First-principles data

HSE06 hybrid DFT predicts that Co₄Cr₂O₉ (space group Pbcn, #60) has a computed band gap E_g of 2.99 eV.

r2SCAN meta-GGA predicts that Li₅BN₄ (space group P4/mmm, #123) has a computed band gap E_g of 2.04 eV.

r²SCAN+rVV10 gives MnAl₂Sb₂Te (space group P3m1, #156) an E_form of -0.32 eV/atom.

r2SCAN meta-GGA gives Sc₄TaV₃Ir₈Sb₈ (space group P-4, #81) a calculated density of 10.61 g/cm^3, a formation energy with respect to competing phases of 2 meV/atom and an atomisation energy per atom of 5.64 eV/atom.